DFT results

Q: What does an independent-particle absorption spectrum (r2SCAN+rVV10, shifted to HSE06's gap) give for Cs2CuAuSe6 in C2 (gap: HSE06, wavelength: 589, thickness: 500)?
A: The calculated blueshift of the optical absorption onset from the electronic band gap is 0.27 eV, the polarization anisotropy of the absorption onset is 0.25 eV, the optical absorption coefficient α at 589 nm is 12.77 per μm, the maximum theoretical power conversion efficiency (PCE) of a solar absorber layer 500 nm thick is 23.8 %, the refractive index n (λ = 589 nm) is 3.33 and the birefringence at a wavelength of 589 nm is 1.278.

Q: What does r²SCAN give for Cs2KCd3P3 in P4/nmm?
A: The atomic volume is 29 Å³ per atom.

Task: estimate the PBE result for Mn2La4P2O5 in R-3m.
Answer: E_form -2.4 eV per atom

Q: What does r2SCAN+U fit to orders give for jacobsite (manganese ferrite) (transition: Curie)?
A: The Curie temperature TC in the mean-field approximation (energy-mapping method) is 716 K, the Weiss constant from a fit to ordered spin states is -814 K, the magnon band width W_mag (fit to spin configurations) is 100 meV and the spin stiffness D (fit to magnetic orderings) is 370 meV Å².
In experiments on it, the Curie-Weiss temperature is 580 K (spinel, polycrystal, magnetic susceptibility).